{"formula": "ordered SnS0.5Se0.5", "sg": "Pmc2_1", "case": "two-dimensional crystal, 2-layer-thick film", "xc": "DFT (LDA)", "remark": "doubtful", "electron affinity [eV]": 3.79}
{"formula": "Bi2Sb4Se4Te5", "case": "two-dimensional crystal", "xc": "rSCAN", "remark": "doubtful", "electron affinity [eV]": 4.74}